First-principles data

[PBEsol] MoHfN2 [P-6m2]: density = 11.90 g/cm³, mean distance to the nearest neighbour = 2.178 Å, lattice constant a = 2.974 Å, lattice constant c = 5.507 Å, mean distance from the Hf site to its 6 nearest neighbours = 2.248 Å
[PBEsol] L12 Ni3Pt [Pm-3m]: density of states within about 0.2 eV of the Fermi level = 1.609 states/eV per atom, mean Fermi velocity = 2.583 10⁵ m/s, spin polarisation near the Fermi level = -62.58 %, largest spin moment on one atom = 0.724 μB
[LDA] TiMo2N3 [P-6m2]: calculated band gap = 0.00 eV
[r2SCAN] AlCuCs2I6 [Fm-3m]: volume = 37.4 Å³/atom
[MACE-MPA-0 (machine-learned potential)] SnMg2GeO6 [R3]: volume = 10.9 Å³/atom
[PBE] Ti5PbBa4O15 [P4/mmm], under biaxial strain of +2.25% in the (001) plane: strain normal to the (001) plane = -1.541 %
[SevenNet-l3i5 (machine-learned potential)] Cd2SSe [P4/mmm]: volume = 22.4 Å³/atom
[optB88-vdW] Ru2LaKO6 [P4/mmm]: magnetic moment = 0.07 μB/atom
[PBE+D3(BJ)] SnHfS2Te2 [P3m1], under biaxial strain of +1% in the (0001) plane: lattice constant a = 3.831 Å, lattice constant c = 12.58 Å, density = 6.404 g/cm³, mean distance to the nearest neighbour = 2.698 Å, shortest distance from Hf to its first shell of neighbours = 2.547 Å, longest distance from Hf to its first shell of neighbours = 2.547 Å
[PET-OMat-S (machine-learned potential)] Al4NP2As [R3m]: lowest optical phonon at the zone centre (negative if imaginary) = 66.83 cm⁻¹
[PBE] Au2NiPt [P2/m], constrained to the PtPdAu2 lattice: largest spin moment on one atom = 0.640 μB
[MACE-MPA-0 (machine-learned potential)] Ni4YCsAs4 [C2/m] (remark: without LO-TO splitting): highest zone-center phonon = 290 cm-1
[r2SCAN] Pb3Ca [Pm-3m] (remark: without LO-TO splitting): highest zone-center phonon = 151 cm-1
[PBE] Tl-1201 (Sr2CuTlO5) [P4/mmm]: volume = 14.2 Å³/atom
[HSE06@PBE] rhombohedral lead zirconate [R3m]: calculated smallest direct gap = 4.178 eV
[MACE-MPA-0 (machine-learned potential)] ZrHf2C2N [P-3m1]: elastic constant C44 = 186.5 GPa, Poisson's ratio (Hill average) = 0.215, longitudinal speed of sound in a polycrystal = 6.877 km/s, transverse speed of sound in a polycrystal = 4.142 km/s, elastic Debye temperature = 588.2 K
[LDA] NbTaO5 [Pm] (remark: doubtful): electron effective mass = 0.50 m_e
[GFN1-xTB (tight binding)] Ga4InYN6 [Cm]: volume = 12.6 Å³/atom
[LDA] SnGeS2 [Cm], under biaxial strain of +1.5% in the (001) plane: lattice constant a = 6.865 Å, lattice constant b = 3.931 Å, lattice constant c = 6.688 Å, density = 4.995 g/cm³, mean distance to the nearest neighbour = 2.603 Å, longest distance from S to its first shell of neighbours = 2.948 Å
[PBE+D3] Sn3GeSi2N8 [Pm], under biaxial strain of -1.2% in the (001) plane: electron effective mass = 0.24 m_e
[LDA] hexagonal GaInO3 [P6_3/mmc], uniaxial strain ε = +1.5% along [0001]: calculated smallest direct gap = 1.701 eV [lab value: unstrained GaInO3 (β-Ga2O3 type, C2/m): band gap 3.3 eV (approximate)]
[MEAM (force field)] Ni3Co3FeMn [R-3m]: elastic constant C44 = 71.54 GPa, Poisson's ratio (Hill average) = 0.321, longitudinal speed of sound in a polycrystal = 6.057 km/s, transverse speed of sound in a polycrystal = 3.108 km/s, elastic Debye temperature = 462.5 K
[WC] bismuth oxysulfide (Bi2O2S) [I4/mmm]: calculated smallest direct gap = 1.592 eV
[PBEsol] NbTaN2 [P-6m2]: density = 11.77 g/cm³, mean distance to the nearest neighbour = 2.215 Å